First-principles data

WMoIrCo2Cu3 (Pm, monoclinic)
functional: DFT-r2SCAN
E_form: 0.21 eV atom⁻¹

cubic tripotassium antimonide
functional: PW91
remark: doubtful: it includes the strain energy of another functional's geometry
E_form: -0.40 eV atom⁻¹
lab value: K3Sb (hexagonal DO18, P63/mmc): formation enthalpy -188 kJ/mol (298 K)

Ta3Nb3C2N4 (Pm, monoclinic)
functional: PET-OMat-S (machine-learned potential)
E_form: -0.84 eV atom⁻¹

ZnSiO3 (C2/m)
functional: DFT-PBE
E_form: -2.03 eV atom⁻¹
lab value: ZnSiO3 (phase not stated): formation enthalpy -1260 kJ/mol (298 K)

boron nitride (P-6m2, hexagonal), two-dimensional (2D) nanosheet, 1-layer
functional: r2SCAN+rVV10
E_form: -1.39 eV atom⁻¹

AgCuAu2Sn2 (Immm)
functional: PET-OMat-S (machine-learned potential)
E_form: -0.10 eV atom⁻¹

TeSe3 (P3_121, trigonal)
functional: r2SCAN+D3(BJ)-ATM
remark: doubtful: it relaxed to a cell whose proportions differ from the given one's by over 8%
E_form: 0.01 eV atom⁻¹

BaSrZrTiO6 (Pmm2, orthorhombic)
functional: DFT-PBEsol
remark: doubtful: it includes the strain energy of another functional's geometry
E_form: -3.29 eV atom⁻¹